V$_{\mathrm{Al}}$[0] (site 4 of 6) in CoAl$_{11}$ in P-3m1, trigonal (calculated in a cell of 48 atoms) was studied in MS0 (remark: doubtful), where its net spin magnetic moment per cell equals 3.823 μB.
Fe substituting for Co in CoAuSn2 in P-3m1 (1 in 9) was studied in PBEsol (remark: doubtful), where its net spin magnetic moment per cell equals 1.357 μB.
Re$_{\mathrm{Ge}}$ in GeAs$_{2}$Te$_{4}$ in R-3m, rhombohedral (1 out of 4) was studied in rVV10, where its net spin magnetic moment per cell equals 1.064 μB and its maximum local spin moment equals 0.761 μB.
Within PBEsol, Nb$_{\mathrm{Si}}$ in wurtzite-derived zinc silicon nitride (1 out of 8) is found to have a net spin magnetic moment per cell of 0.996 μB and a maximum local spin moment of 0.440 μB.
Within r2SCAN, Fe$_{\mathrm{S}}$ (site 1 of 3) in zirconium trisulphide in P2$_{1}$/m, monoclinic (4.17% Fe substitution) is found to have a net spin magnetic moment per cell of 2 μB and a maximum local spin moment of 2.583 μB.
Within PBEsol, Se$_{\mathrm{Cl}}$ in gadolinium oxide chloride in P4/nmm, tetragonal (1 out of 8) is found to have a net spin magnetic moment per cell of 57 μB and a maximum local spin moment of 6.857 μB.
Within r2SCAN, Pb$_{\mathrm{Al}}$ in barium aluminum oxide in P6$_{3}$22, hexagonal (8.33% Pb substitution) is found to have a net spin magnetic moment per cell of 1 μB and a maximum local spin moment of 0.196 μB.
Within PBEsol, H substituting for O (site 3 of 4) in La3AlO6 in Cmc21 (1 in 24) is found to have a net spin magnetic moment per cell of 1 μB and a maximum local spin moment of 0.044 μB.
Cr$_{\mathrm{Li}}$ (site 1 of 2) in Föppl-structure dilithium peroxide (1 out of 36) was studied in OFR2, where its net spin magnetic moment per cell equals 2.999 μB and its maximum local spin moment equals 1.641 μB.
Within TASK, As$_{\mathrm{S}}$ (5-fold site) in lanthanum yttrium sulfide in P2$_{1}$/m, monoclinic (1 out of 24) is found to have a net spin magnetic moment per cell of 1 μB.
Within r2SCAN, Lu substituting for Ca in PbFCl-type CaHCl in P4/nmm (1 in 8) is found to have a net spin magnetic moment per cell of 1 μB and a maximum local spin moment of 0.164 μB.
Na substituting for Ca (6-fold site) in Ca2LaRuO6 in Pc (1 in 8) was studied in PBEsol (remark: not the ground state), where its net spin magnetic moment per cell equals 11 μB and its maximum local spin moment equals 1.527 μB.
Within PBEsol, Al$_{\mathrm{Pb}}$ (site 3 of 3) in Pb$_{4}$Hf$_{3}$TiO$_{12}$ in Pm, monoclinic (1 out of 8) is found to have a net spin magnetic moment per cell of 1 μB and a maximum local spin moment of 0.126 μB.
Pd$_{\mathrm{Ta}}$ in lanthanum orthotantalate in Cmc2$_{1}$, orthorhombic (12.5% Pd substitution) was studied in r2SCAN, where its net spin magnetic moment per cell equals 1 μB.
Sb substituting for Se (site 2 of 5) in Ga4Al4Te3Se5 in P3m1 (1 in 20) was studied in r2SCAN+D4, where its net spin magnetic moment per cell equals 1 μB and its maximum local spin moment equals 0.181 μB.
Te$_{\mathrm{Br}}$ in Tl$_{2}$O$_{2}$ClBr in Pmm2, orthorhombic (1 out of 4) was studied in LDA, where its net spin magnetic moment per cell equals 1 μB and its maximum local spin moment equals 0.380 μB.